Relaxed structures from a DFT study of Cu substituting for Ni at the coincidence interface of NiAl(110) with Si-terminated 3C-SiC(111)

They can include metastable forms and reference structures, such as a clean host or a free molecule. Learned potentials proposed many of the starting structures, and made any amorphous part.

A periodic cell (Al60C56CuNi59Si56), relaxed in r2SCAN with the first 48 atoms held:
232
Lattice="0 8.0993 0 -14.3177 0 0 -0.8607 0.5559 22.5271" pbc="T T T"
Ni -14.124 4.299 0.047
Ni -2.781 4.528 0.047
Al -9.763 6.338 0.011
Al -7.002 6.496 0.005
Ni -11.021 0.296 0.065
Ni -5.818 0.423 0.099
Ni -11.247 4.211 0.06
Ni -5.642 4.622 0.052
Ni -8.423 0.362 0.175
Si -0.983 2.911 19.941
Si -4.018 3.498 19.939
Si -2.995 0.574 19.981
Si -6.059 1.154 20.046
Si -12.248 2.318 19.992
Si -7.07 4.089 19.998
Si -10.185 4.643 19.998
Si -13.252 5.197 19.985
Si -1.98 5.768 19.963
Si -5.034 6.35 19.972
Si -8.126 6.944 19.963
Si -11.228 7.547 19.997
Si -14.271 8.115 19.969
Si -9.154 1.729 20.083
C -5.705 2.917 20.533
C -12.92 6.954 20.512
C -13.958 1.771 20.632
C -2.678 2.324 20.575
C -11.867 4.051 20.627
C -14.94 4.632 20.563
C -3.672 5.217 20.558
C -6.752 5.821 20.614
C -9.829 6.373 20.64
C -1.64 7.537 20.566
C -7.776 0.564 20.729
C -10.888 1.192 20.685
C -8.787 3.513 20.653
C -4.682 8.102 20.661
Ni -14.864 0.825 22.399
Ni -3.714 1.017 22.411
Al -13.605 2.851 22.443
Al -10.721 2.905 22.385
Al -2.242 3.004 22.447
Ni -9.293 4.966 22.406
Al -13.447 6.874 22.447
Al -7.948 3.015 22.503
Al -5.167 3.062 22.468
Al -2.092 6.977 22.46
Al -5.022 7.127 22.519
Al -1.282 0.366 1.84
Al -12.691 0.319 1.906
Al -4.182 0.411 1.944
Ni -14.183 2.36 1.924
Ni -5.647 2.44 1.94
Ni -2.782 2.417 1.885
Ni -14.106 6.412 1.864
Ni -11.239 6.384 1.93
Ni -2.699 6.459 1.935
Ni -11.269 2.318 1.973
Ni -8.466 2.373 1.976
Al -12.702 4.365 1.977
Al -9.836 4.375 1.988
Al -7.046 4.431 1.994
Al -1.285 4.412 1.957
Al -4.182 4.451 1.99
Ni -8.42 6.446 2.03
Ni -5.601 6.494 2.026
Al -9.843 0.334 2.093
Al -7.037 0.388 2.111
Ni -2.707 0.332 3.899
Ni -14.17 0.368 3.881
Al -1.315 2.366 3.945
Al -1.248 6.432 3.939
Ni -5.571 0.334 4.028
Ni -11.319 0.364 4.012
Al -12.742 2.363 3.973
Al -9.863 2.375 4.041
Al -7.007 2.386 4.049
Al -4.158 2.378 3.994
Ni -14.16 4.383 3.967
Ni -11.297 4.374 3.992
Ni -8.444 4.399 4.015
Ni -5.594 4.423 3.995
Ni -2.717 4.416 3.98
Al -12.727 6.42 3.973
Al -9.884 6.41 4.048
Al -4.134 6.434 3.991
Ni -8.443 0.349 4.114
Al -7.022 6.42 4.064
Al -1.275 0.339 5.931
Al -12.777 0.341 5.985
Al -4.109 0.336 5.985
Ni -14.198 2.376 5.978
Ni -11.328 2.364 6.029
Ni -2.715 2.376 6.047
Al -12.74 4.396 6.004
Al -4.156 4.37 5.997
Al -1.276 4.384 5.96
Ni -14.169 6.396 6.014
Ni -5.557 6.405 6.036
Ni -2.681 6.391 5.987
Al -9.902 0.338 6.061
Al -6.98 0.334 6.073
Ni -8.433 2.333 6.089
Ni -5.554 2.337 6.089
Al -9.878 4.392 6.056
Al -7.013 4.371 6.061
Ni -11.341 6.426 6.064
Ni -8.455 6.43 6.096
Ni -2.666 0.243 7.954
Ni -5.49 0.274 8.042
Ni -14.216 0.387 7.994
Ni -11.368 0.387 8.024
Al -12.812 2.382 8.008
Ni -14.217 4.368 7.99
Ni -2.687 4.406 7.951
Al -4.085 6.373 8.012
Ni -8.431 0.322 8.061
Al -6.97 2.333 8.134
Al -4.092 2.317 8.13
Al -9.91 2.367 8.073
Al -1.337 2.35 8.064
Ni -11.362 4.386 8.072
Ni -8.451 4.358 8.118
Ni -5.531 4.353 8.071
Al -12.78 6.435 8.093
Al -9.923 6.414 8.092
Al -6.975 6.378 8.061
Al -1.227 6.405 8.052
Al -4.048 0.265 10.031
Al -1.301 0.335 10.022
Al -12.806 0.372 10.008
Ni -11.514 2.379 10.027
Al -4.082 4.339 10.012
Al -12.805 4.432 10.014
Al -1.319 4.356 10.012
Ni -5.423 6.373 10.013
Al -6.934 0.314 10.053
Al -9.943 0.371 10.052
Ni -8.547 2.253 10.087
Ni -14.294 2.424 10.07
Al -6.971 4.347 10.056
Al -9.935 4.373 10.058
Ni -2.598 6.315 10.055
Cu -8.413 6.48 10.123
Ni -5.476 2.229 10.226
Ni -11.356 6.557 10.167
Ni -14.153 6.47 10.309
Ni -2.731 2.283 10.846
Si -12.193 2.296 12.318
Si -2.055 5.79 12.335
Si -5.125 6.344 12.329
Si -6.081 1.169 12.428
Si -9.131 1.744 12.379
Si -0.933 2.86 12.377
Si -13.29 5.24 12.424
Si -8.158 6.913 12.449
Si -11.196 7.444 12.415
Si -14.262 8.005 12.421
Si -3.022 0.543 12.484
Si -4.093 3.435 12.484
Si -7.147 4.046 12.494
Si -10.194 4.633 12.49
C -10.844 1.13 13.017
C -13.904 1.69 13.004
C -2.671 2.304 13.049
C -11.916 4.042 13.046
C -0.673 4.619 13.019
C -3.74 5.199 13.026
C -4.734 8.079 13.045
C -7.786 0.573 13.06
C -5.775 2.887 13.117
C -8.835 3.46 13.116
C -6.785 5.789 13.1
C -9.837 6.355 13.135
C -12.89 6.928 13.122
C -1.661 7.496 13.066
Si -10.857 1.145 14.932
Si -13.923 1.716 14.921
Si -11.899 4.038 14.948
Si -0.653 4.617 14.924
Si -3.722 5.2 14.931
Si -4.733 8.083 14.946
Si -7.794 0.574 14.961
Si -2.682 2.306 14.957
Si -5.764 2.883 14.999
Si -8.827 3.459 14.994
Si -6.778 5.785 14.972
Si -9.838 6.358 14.996
Si -12.899 6.929 14.985
Si -1.66 7.502 14.954
C -1.315 1.152 15.549
C -13.601 3.461 15.549
C -2.348 4.051 15.546
C -12.557 0.579 15.574
C -4.384 1.726 15.573
C -7.46 2.307 15.62
C -10.531 2.883 15.593
C -5.41 4.632 15.585
C -8.473 5.205 15.608
C -11.539 5.774 15.601
C -14.61 6.353 15.569
C -3.364 6.937 15.561
C -6.428 7.526 15.587
C -9.493 8.109 15.596
Si -1.32 1.157 17.445
Si -13.595 3.472 17.447
Si -2.34 4.058 17.438
Si -12.567 0.582 17.465
Si -4.385 1.731 17.473
Si -7.451 2.31 17.516
Si -10.523 2.888 17.495
Si -5.403 4.633 17.469
Si -8.469 5.202 17.486
Si -11.542 5.777 17.485
Si -14.607 6.36 17.462
Si -3.357 6.942 17.456
Si -6.422 7.529 17.474
Si -9.497 8.114 17.486
C -3.018 0.584 18.08
C -6.085 1.152 18.129
C -12.232 2.32 18.102
C -0.979 2.9 18.053
C -4.03 3.48 18.053
C -7.102 4.062 18.105
C -10.168 4.63 18.111
C -13.24 5.201 18.078
C -1.989 5.795 18.062
C -5.057 6.381 18.084
C -8.128 6.958 18.094
C -11.19 7.533 18.104
C -14.272 8.118 18.07
C -9.155 1.741 18.163

A periodic cell (Al60C56CuNi59Si56), relaxed in r2SCAN with the first 48 atoms held:
232
Lattice="0 8.0993 0 -14.3177 0 0 -0.8607 0.5559 22.5271" pbc="T T T"
Ni -14.124 4.299 0.047
Ni -2.781 4.528 0.047
Al -9.763 6.338 0.011
Al -7.002 6.496 0.005
Ni -11.021 0.296 0.065
Ni -5.818 0.423 0.099
Ni -11.247 4.211 0.06
Ni -5.642 4.622 0.052
Ni -8.423 0.362 0.175
Si -0.983 2.911 19.941
Si -4.018 3.498 19.939
Si -2.995 0.574 19.981
Si -6.059 1.154 20.046
Si -12.248 2.318 19.992
Si -7.07 4.089 19.998
Si -10.185 4.643 19.998
Si -13.252 5.197 19.985
Si -1.98 5.768 19.963
Si -5.034 6.35 19.972
Si -8.126 6.944 19.963
Si -11.228 7.547 19.997
Si -14.271 8.115 19.969
Si -9.154 1.729 20.083
C -5.705 2.917 20.533
C -12.92 6.954 20.512
C -13.958 1.771 20.632
C -2.678 2.324 20.575
C -11.867 4.051 20.627
C -14.94 4.632 20.563
C -3.672 5.217 20.558
C -6.752 5.821 20.614
C -9.829 6.373 20.64
C -1.64 7.537 20.566
C -7.776 0.564 20.729
C -10.888 1.192 20.685
C -8.787 3.513 20.653
C -4.682 8.102 20.661
Ni -14.864 0.825 22.399
Ni -3.714 1.017 22.411
Al -13.605 2.851 22.443
Al -10.721 2.905 22.385
Al -2.242 3.004 22.447
Ni -9.293 4.966 22.406
Al -13.447 6.874 22.447
Al -7.948 3.015 22.503
Al -5.167 3.062 22.468
Al -2.092 6.977 22.46
Al -5.022 7.127 22.519
Al -1.282 0.368 1.84
Al -12.693 0.32 1.905
Al -4.181 0.413 1.943
Ni -14.184 2.361 1.924
Ni -5.647 2.442 1.938
Ni -2.781 2.419 1.884
Ni -14.107 6.413 1.863
Ni -11.24 6.386 1.93
Ni -2.7 6.46 1.937
Ni -11.27 2.32 1.971
Ni -8.467 2.374 1.974
Al -12.703 4.367 1.976
Al -9.837 4.377 1.987
Al -7.046 4.433 1.995
Al -1.286 4.413 1.958
Al -4.181 4.453 1.992
Ni -8.42 6.448 2.03
Ni -5.6 6.496 2.029
Al -9.844 0.337 2.091
Al -7.037 0.39 2.11
Ni -2.707 0.336 3.901
Ni -14.17 0.372 3.88
Al -1.313 2.371 3.946
Al -1.246 6.437 3.94
Ni -5.569 0.339 4.027
Ni -11.322 0.37 4.008
Al -12.745 2.369 3.972
Al -9.864 2.38 4.038
Al -7.011 2.392 4.043
Al -4.156 2.383 3.991
Ni -14.16 4.389 3.967
Ni -11.3 4.378 3.99
Ni -8.446 4.406 4.013
Ni -5.592 4.424 3.999
Ni -2.717 4.422 3.985
Al -12.727 6.425 3.973
Al -9.889 6.414 4.043
Al -4.136 6.438 3.997
Ni -8.444 0.35 4.108
Al -7.021 6.424 4.064
Al -1.272 0.348 5.932
Al -12.776 0.349 5.985
Al -4.111 0.343 5.99
Ni -14.197 2.386 5.983
Ni -11.332 2.374 6.023
Ni -2.712 2.386 6.042
Al -12.74 4.405 6.005
Al -9.882 4.399 6.05
Al -4.159 4.38 6.004
Al -1.274 4.392 5.963
Ni -14.165 6.406 6.015
Ni -5.567 6.414 6.049
Ni -2.675 6.4 5.987
Al -6.979 0.344 6.067
Al -9.907 0.35 6.05
Ni -8.433 2.345 6.086
Ni -5.56 2.348 6.065
Al -7.012 4.381 6.061
Ni -11.336 6.435 6.069
Ni -8.464 6.44 6.082
Ni -2.657 0.246 7.953
Ni -8.441 0.344 8.031
Ni -14.209 0.397 7.996
Ni -11.36 0.398 8.021
Al -12.804 2.392 8.013
Ni -14.215 4.375 7.994
Ni -2.685 4.42 7.956
Al -4.085 6.384 8.001
Ni -5.5 0.282 8.057
Al -6.977 2.347 8.126
Al -4.104 2.326 8.099
Al -9.914 2.382 8.068
Al -1.341 2.358 8.072
Ni -11.358 4.398 8.068
Ni -8.458 4.38 8.106
Ni -5.541 4.37 8.093
Al -12.772 6.445 8.096
Al -9.914 6.428 8.103
Al -7.004 6.396 8.06
Al -1.219 6.413 8.054
Al -4.015 0.315 10.008
Al -1.28 0.335 10.024
Al -12.784 0.385 10.009
Al -9.909 0.352 10.047
Ni -11.493 2.39 10.033
Al -4.057 4.294 10
Al -12.791 4.437 10.015
Al -1.304 4.37 10.02
Ni -2.599 6.321 10.049
Al -7.009 0.337 10.053
Ni -8.571 2.28 10.084
Ni -14.281 2.431 10.068
Al -9.919 4.424 10.055
Al -7.036 4.356 10.058
Cu -5.456 6.373 10.072
Ni -8.402 6.505 10.068
Ni -5.501 2.216 10.21
Ni -11.341 6.562 10.176
Ni -14.116 6.476 10.313
Ni -2.705 2.291 10.861
Si -12.196 2.294 12.318
Si -2.057 5.79 12.338
Si -6.087 1.166 12.421
Si -9.135 1.741 12.374
Si -0.931 2.859 12.382
Si -13.294 5.239 12.426
Si -5.123 6.338 12.408
Si -8.164 6.895 12.381
Si -11.201 7.442 12.416
Si -14.264 8.003 12.422
Si -3.023 0.539 12.482
Si -4.093 3.437 12.484
Si -7.146 4.042 12.496
Si -10.202 4.63 12.49
C -7.791 0.559 13.043
C -10.847 1.127 13.014
C -13.906 1.687 13.005
C -11.921 4.039 13.047
C -0.675 4.618 13.022
C -3.736 5.195 13.044
C -2.674 2.302 13.052
C -5.775 2.883 13.115
C -8.838 3.458 13.111
C -6.794 5.785 13.106
C -9.837 6.352 13.125
C -12.894 6.927 13.125
C -1.663 7.495 13.069
C -4.735 8.083 13.053
Si -7.798 0.567 14.948
Si -10.858 1.142 14.93
Si -13.924 1.714 14.922
Si -11.901 4.036 14.948
Si -0.654 4.616 14.927
Si -3.72 5.197 14.944
Si -2.683 2.304 14.958
Si -5.767 2.881 14.998
Si -8.829 3.457 14.991
Si -6.785 5.783 14.976
Si -9.838 6.357 14.988
Si -12.901 6.927 14.987
Si -1.661 7.5 14.956
Si -4.735 8.085 14.955
C -13.602 3.459 15.55
C -12.558 0.578 15.574
C -1.316 1.151 15.55
C -4.386 1.727 15.577
C -7.462 2.302 15.614
C -10.533 2.881 15.591
C -2.347 4.048 15.551
C -5.414 4.63 15.586
C -8.477 5.203 15.608
C -11.539 5.773 15.599
C -14.612 6.352 15.571
C -3.365 6.936 15.566
C -6.431 7.525 15.586
C -9.494 8.106 15.592
Si -1.321 1.157 17.446
Si -13.596 3.471 17.448
Si -2.34 4.056 17.441
Si -12.567 0.581 17.466
Si -4.387 1.731 17.475
Si -7.453 2.307 17.512
Si -10.524 2.886 17.494
Si -5.405 4.632 17.47
Si -8.472 5.201 17.485
Si -11.542 5.776 17.483
Si -14.608 6.359 17.463
Si -3.358 6.942 17.459
Si -6.424 7.529 17.474
Si -9.497 8.112 17.483
C -3.019 0.584 18.081
C -6.087 1.152 18.128
C -12.233 2.319 18.102
C -0.979 2.899 18.055
C -4.032 3.48 18.054
C -7.104 4.06 18.104
C -10.17 4.629 18.111
C -13.24 5.2 18.078
C -1.99 5.794 18.063
C -5.059 6.38 18.084
C -8.129 6.956 18.094
C -11.19 7.532 18.103
C -14.272 8.118 18.07
C -9.156 1.739 18.161

A periodic cell (Al60C56CuNi59Si56), relaxed in r2SCAN with the first 48 atoms held:
232
Lattice="0 8.0993 0 -14.3177 0 0 -0.8607 0.5559 22.5271" pbc="T T T"
Ni -14.124 4.299 0.047
Ni -2.781 4.528 0.047
Al -9.763 6.338 0.011
Al -7.002 6.496 0.005
Ni -11.021 0.296 0.065
Ni -5.818 0.423 0.099
Ni -11.247 4.211 0.06
Ni -5.642 4.622 0.052
Ni -8.423 0.362 0.175
Si -0.983 2.911 19.941
Si -4.018 3.498 19.939
Si -2.995 0.574 19.981
Si -6.059 1.154 20.046
Si -12.248 2.318 19.992
Si -7.07 4.089 19.998
Si -10.185 4.643 19.998
Si -13.252 5.197 19.985
Si -1.98 5.768 19.963
Si -5.034 6.35 19.972
Si -8.126 6.944 19.963
Si -11.228 7.547 19.997
Si -14.271 8.115 19.969
Si -9.154 1.729 20.083
C -5.705 2.917 20.533
C -12.92 6.954 20.512
C -13.958 1.771 20.632
C -2.678 2.324 20.575
C -11.867 4.051 20.627
C -14.94 4.632 20.563
C -3.672 5.217 20.558
C -6.752 5.821 20.614
C -9.829 6.373 20.64
C -1.64 7.537 20.566
C -7.776 0.564 20.729
C -10.888 1.192 20.685
C -8.787 3.513 20.653
C -4.682 8.102 20.661
Ni -14.864 0.825 22.399
Ni -3.714 1.017 22.411
Al -13.605 2.851 22.443
Al -10.721 2.905 22.385
Al -2.242 3.004 22.447
Ni -9.293 4.966 22.406
Al -13.447 6.874 22.447
Al -7.948 3.015 22.503
Al -5.167 3.062 22.468
Al -2.092 6.977 22.46
Al -5.022 7.127 22.519
Al -1.28 0.372 1.84
Al -12.695 0.325 1.905
Al -4.178 0.417 1.94
Ni -14.183 2.366 1.925
Ni -5.645 2.445 1.941
Ni -2.78 2.422 1.885
Ni -14.107 6.416 1.864
Ni -11.241 6.391 1.932
Ni -2.698 6.463 1.935
Ni -11.271 2.324 1.974
Ni -8.466 2.382 1.98
Al -12.703 4.372 1.978
Al -9.839 4.382 1.987
Al -7.043 4.437 1.993
Al -1.285 4.417 1.958
Al -4.18 4.457 1.992
Ni -8.421 6.45 2.035
Ni -5.599 6.499 2.026
Al -9.843 0.343 2.093
Al -7.037 0.395 2.11
Ni -2.705 0.347 3.899
Ni -14.17 0.383 3.884
Al -1.314 2.381 3.949
Al -1.247 6.447 3.942
Ni -5.558 0.348 4.014
Ni -11.329 0.379 4.003
Al -12.743 2.38 3.975
Al -9.862 2.389 4.043
Al -4.155 2.394 3.995
Ni -14.162 4.398 3.969
Ni -11.297 4.389 3.994
Ni -8.443 4.416 4.007
Ni -5.591 4.437 3.999
Ni -2.712 4.431 3.983
Al -12.728 6.433 3.977
Al -9.887 6.425 4.048
Al -4.131 6.447 3.994
Ni -8.442 0.361 4.116
Al -7.005 2.4 4.052
Al -7.018 6.435 4.063
Al -1.273 0.361 5.935
Al -12.778 0.363 5.99
Al -9.922 0.362 6.037
Al -6.957 0.361 6.048
Al -4.105 0.358 5.986
Ni -14.195 2.399 5.982
Ni -11.327 2.387 6.032
Al -12.741 4.419 6.007
Al -4.152 4.396 5.999
Al -1.274 4.407 5.966
Ni -14.167 6.42 6.019
Ni -5.56 6.427 6.041
Ni -2.681 6.415 5.992
Ni -8.434 2.357 6.1
Ni -5.549 2.364 6.093
Ni -2.715 2.401 6.051
Al -9.879 4.414 6.055
Al -7.01 4.392 6.06
Ni -11.335 6.45 6.074
Ni -8.452 6.452 6.09
Ni -5.485 0.306 8.042
Ni -2.663 0.274 7.96
Ni -14.215 0.415 8
Ni -11.361 0.419 8.03
Al -12.811 2.408 8.017
Ni -14.218 4.394 7.997
Ni -2.687 4.432 7.957
Al -4.082 6.404 8.02
Cu -8.433 0.363 8.063
Al -4.088 2.345 8.142
Al -9.927 2.426 8.086
Al -6.943 2.389 8.146
Al -1.335 2.378 8.066
Ni -11.377 4.416 8.078
Ni -8.448 4.398 8.111
Ni -5.516 4.386 8.076
Al -9.932 6.425 8.106
Al -6.96 6.392 8.071
Al -1.229 6.431 8.061
Al -12.781 6.466 8.1
Al -4.055 0.297 10.032
Al -12.795 0.403 10.013
Al -1.299 0.359 10.026
Ni -11.499 2.408 10.037
Al -4.086 4.367 10.022
Al -1.319 4.383 10.019
Al -12.801 4.459 10.023
Ni -5.436 6.401 10.021
Al -6.931 0.318 10.087
Al -9.926 0.385 10.091
Ni -8.532 2.303 10.103
Ni -14.293 2.45 10.071
Al -9.914 4.447 10.058
Al -6.995 4.429 10.059
Ni -2.607 6.338 10.065
Ni -8.396 6.531 10.059
Ni -11.34 6.587 10.169
Ni -5.497 2.266 10.252
Ni -14.14 6.504 10.318
Ni -2.74 2.299 10.849
Si -12.197 2.293 12.321
Si -2.06 5.787 12.341
Si -5.127 6.34 12.332
Si -6.082 1.161 12.437
Si -9.135 1.733 12.388
Si -0.935 2.858 12.376
Si -13.296 5.235 12.431
Si -8.167 6.89 12.379
Si -11.205 7.438 12.419
Si -14.266 8 12.422
Si -3.025 0.54 12.483
Si -4.097 3.432 12.487
Si -7.151 4.025 12.494
Si -10.204 4.625 12.491
C -7.791 0.552 13.045
C -10.849 1.123 13.02
C -13.908 1.685 13.004
C -0.678 4.616 13.023
C -3.745 5.195 13.029
C -4.735 8.073 13.049
C -2.675 2.302 13.05
C -5.777 2.878 13.122
C -8.842 3.451 13.114
C -11.922 4.036 13.05
C -6.792 5.776 13.083
C -9.84 6.348 13.125
C -12.897 6.924 13.127
C -1.665 7.494 13.069
Si -10.86 1.139 14.934
Si -13.926 1.712 14.922
Si -0.657 4.614 14.926
Si -3.726 5.196 14.933
Si -4.735 8.078 14.948
Si -7.798 0.562 14.951
Si -2.685 2.303 14.957
Si -5.767 2.877 15.002
Si -8.831 3.453 14.994
Si -11.903 4.034 14.951
Si -6.783 5.778 14.961
Si -9.839 6.354 14.988
Si -12.903 6.925 14.989
Si -1.663 7.499 14.956
C -1.318 1.15 15.55
C -2.351 4.048 15.547
C -12.56 0.576 15.575
C -4.386 1.722 15.575
C -7.464 2.298 15.615
C -10.534 2.878 15.593
C -13.604 3.457 15.55
C -5.415 4.628 15.583
C -8.475 5.2 15.604
C -11.54 5.771 15.6
C -14.613 6.35 15.571
C -3.366 6.933 15.563
C -6.431 7.518 15.581
C -9.495 8.103 15.593
Si -1.322 1.156 17.446
Si -13.597 3.47 17.448
Si -2.342 4.055 17.439
Si -12.569 0.58 17.466
Si -4.387 1.728 17.474
Si -7.454 2.305 17.513
Si -10.524 2.885 17.496
Si -5.406 4.631 17.468
Si -8.471 5.199 17.483
Si -11.543 5.775 17.484
Si -14.609 6.358 17.463
Si -3.359 6.94 17.457
Si -6.424 7.525 17.471
Si -9.498 8.11 17.484
C -3.019 0.582 18.081
C -6.087 1.149 18.127
C -12.234 2.319 18.102
C -0.98 2.898 18.054
C -4.033 3.478 18.052
C -7.105 4.059 18.103
C -10.169 4.628 18.11
C -13.24 5.199 18.078
C -1.991 5.793 18.063
C -5.059 6.379 18.083
C -8.129 6.955 18.093
C -11.191 7.531 18.104
C -14.273 8.117 18.071
C -9.156 1.738 18.162

A slab (Al60C56CuNi59Si56, net moment 1.9 μB), relaxed in r2SCAN with the first 48 atoms held:
232
Lattice="0 8.0993 0 -14.3177 0 0 0 0 33.24" pbc="T T F"
Si -14.271 0.016 14.029
Si -2.995 0.574 14.04
Si -0.983 2.911 14
Si -4.018 3.498 13.998
Si -13.252 5.197 14.044
Si -1.98 5.768 14.022
Si -5.034 6.35 14.031
Si -8.126 6.944 14.022
Si -6.059 1.154 14.105
Si -9.154 1.729 14.142
Si -12.248 2.318 14.051
Si -7.07 4.089 14.058
Si -10.185 4.643 14.057
Si -11.228 7.547 14.056
C -2.678 2.324 14.635
C -5.705 2.917 14.592
C -0.622 4.632 14.622
C -3.672 5.217 14.618
C -12.92 6.954 14.571
C -1.64 7.537 14.625
C -4.682 0.003 14.721
C -10.888 1.192 14.744
C -13.958 1.771 14.692
C -8.787 3.513 14.713
C -11.867 4.051 14.686
C -6.752 5.821 14.674
C -9.829 6.373 14.699
C -7.776 0.564 14.789
Al -10.721 2.905 16.445
Ni -0.546 0.825 16.458
Ni -3.714 1.017 16.47
Al -13.605 2.851 16.503
Al -2.242 3.004 16.506
Al -5.167 3.062 16.527
Ni -9.293 4.966 16.465
Al -13.447 6.874 16.506
Al -2.092 6.977 16.52
Al -7.948 3.015 16.563
Ni -12.108 4.766 16.646
Ni -0.666 4.854 16.634
Ni -3.642 5.084 16.633
Ni -6.503 5.178 16.638
Al -10.624 6.894 16.598
Al -7.863 7.052 16.592
Al -5.022 7.127 16.579
Ni -11.882 0.852 16.651
Ni -6.678 0.978 16.685
Ni -9.283 0.918 16.761
Si -3.041 0.544 6.502
Si -6.114 1.131 6.515
Si -9.177 1.706 6.527
Si -12.236 2.283 6.518
Si -0.994 2.859 6.505
Si -4.072 3.437 6.508
Si -7.138 4.016 6.524
Si -10.189 4.6 6.529
Si -13.256 5.173 6.512
Si -2.015 5.748 6.5
Si -5.09 6.333 6.505
Si -8.151 6.919 6.52
Si -11.214 7.49 6.52
Si -14.284 8.065 6.506
C -7.808 0.56 7.126
C -10.873 1.133 7.127
C -13.941 1.711 7.104
C -2.697 2.289 7.098
C -5.767 2.871 7.121
C -8.83 3.446 7.137
C -11.888 4.026 7.122
C -0.642 4.604 7.099
C -3.718 5.184 7.096
C -6.787 5.763 7.113
C -9.846 6.345 7.125
C -12.914 6.919 7.111
C -1.669 7.494 7.096
C -4.743 8.077 7.102
Si -7.803 0.567 9.029
Si -10.869 1.142 9.028
Si -13.94 1.717 9.008
Si -2.695 2.296 9.002
Si -5.763 2.877 9.024
Si -8.824 3.454 9.039
Si -11.887 4.032 9.026
Si -0.64 4.612 9.001
Si -3.713 5.192 9.001
Si -6.781 5.771 9.016
Si -9.844 6.352 9.028
Si -12.912 6.925 9.014
Si -1.666 7.501 9.001
Si -4.737 8.083 9.007
C -12.57 0.569 9.635
C -1.327 1.146 9.613
C -4.396 1.724 9.629
C -13.591 3.458 9.622
C -2.342 4.042 9.605
C -5.413 4.624 9.626
C -8.478 5.201 9.643
C -11.542 5.779 9.639
C -0.294 6.355 9.62
C -3.368 6.934 9.616
C -6.435 7.514 9.634
C -7.459 2.304 9.662
C -10.522 2.88 9.66
C -9.5 8.097 9.651
Si -9.499 0.006 11.548
Si -12.573 0.575 11.53
Si -1.327 1.154 11.507
Si -4.392 1.73 11.529
Si -13.593 3.471 11.516
Si -2.339 4.053 11.497
Si -5.405 4.628 11.521
Si -8.472 5.2 11.537
Si -11.544 5.78 11.538
Si -0.29 6.361 11.52
Si -3.358 6.942 11.515
Si -6.424 7.523 11.53
Si -7.451 2.308 11.568
Si -10.519 2.886 11.562
C -14.276 0.018 12.13
C -3.024 0.584 12.138
C -0.978 2.897 12.112
C -4.033 3.479 12.107
C -13.238 5.202 12.133
C -1.99 5.793 12.117
C -5.059 6.376 12.136
C -8.129 6.953 12.148
C -6.089 1.149 12.181
C -9.153 1.736 12.216
C -12.23 2.316 12.159
C -7.105 4.06 12.155
C -10.169 4.632 12.163
C -11.192 7.531 12.16
Al -2.14 0.928 18.434
Al -13.556 0.882 18.501
Al -5.04 0.973 18.535
Ni -0.726 2.916 18.513
Ni -6.505 3.007 18.519
Ni -3.636 2.977 18.471
Al -2.142 4.976 18.549
Ni -12.106 6.945 18.516
Ni -3.556 7.026 18.53
Ni -0.652 6.975 18.455
Ni -12.138 2.878 18.555
Ni -9.333 2.94 18.551
Al -13.57 4.926 18.569
Al -10.703 4.938 18.573
Al -7.903 4.997 18.581
Al -5.035 5.018 18.58
Ni -9.278 7.007 18.616
Ni -6.453 7.058 18.616
Al -10.707 0.9 18.678
Al -7.895 0.951 18.698
Ni -3.559 0.918 20.5
Ni -0.715 0.939 20.492
Al -2.155 2.942 20.543
Ni -12.185 0.935 20.606
Ni -6.421 0.91 20.622
Al -13.604 2.941 20.569
Al -10.738 2.95 20.614
Al -7.874 2.96 20.608
Al -5.011 2.951 20.567
Ni -12.171 4.967 20.579
Ni -9.307 4.979 20.588
Ni -6.436 4.984 20.587
Ni -3.564 4.974 20.58
Ni -0.712 4.969 20.579
Al -13.597 6.998 20.565
Al -10.744 6.989 20.621
Al -7.868 6.997 20.646
Al -4.985 7.007 20.596
Al -2.119 7.007 20.554
Ni -9.307 0.92 20.696
Al -13.624 0.924 22.593
Al -10.759 0.926 22.643
Al -7.85 0.924 22.645
Al -4.975 0.925 22.597
Al -2.139 0.923 22.563
Ni -9.302 2.938 22.638
Ni -6.422 2.94 22.618
Ni -12.188 2.951 22.637
Ni -3.559 2.955 22.605
Ni -0.719 2.955 22.607
Al -13.602 4.978 22.606
Al -10.741 4.975 22.614
Al -7.868 4.971 22.615
Al -4.999 4.97 22.604
Al -2.139 4.974 22.602
Ni -12.186 7.009 22.632
Ni -3.561 6.991 22.626
Ni -0.718 6.992 22.627
Ni -9.31 7.01 22.661
Ni -6.414 6.995 22.654
Ni -12.188 0.921 24.634
Ni -9.301 0.921 24.639
Ni -6.416 0.919 24.632
Ni -3.559 0.919 24.608
Ni -0.723 0.927 24.608
Al -13.605 2.948 24.645
Al -2.149 2.949 24.634
Al -10.735 2.951 24.642
Al -7.86 2.951 24.641
Al -5.001 2.95 24.625
Ni -12.175 4.973 24.624
Ni -9.301 4.977 24.617
Ni -6.429 4.982 24.619
Ni -3.568 4.982 24.623
Ni -0.715 4.967 24.63
Al -2.139 6.998 24.647
Al -13.607 6.997 24.651
Al -10.746 6.996 24.662
Al -7.864 6.997 24.654
Al -4.99 6.999 24.659
Ni -6.429 2.95 26.549
Ni -3.614 2.951 26.547
Ni -12.133 2.944 26.556
Ni -9.296 2.945 26.551
Ni -0.721 2.95 26.555
Ni -12.185 6.998 26.569
Ni -9.29 7.002 26.563
Ni -6.443 7.002 26.566
Ni -3.555 6.997 26.569
Al -7.862 0.929 26.749
Al -5.002 0.917 26.749
Al -13.579 0.967 26.74
Al -2.174 0.968 26.735
Al -13.567 4.928 26.737
Al -2.176 4.929 26.735
Al -10.724 4.98 26.745
Al -7.868 4.969 26.744
Al -5.014 4.982 26.746
Cu -0.714 6.995 26.716
Al -10.731 0.916 26.751
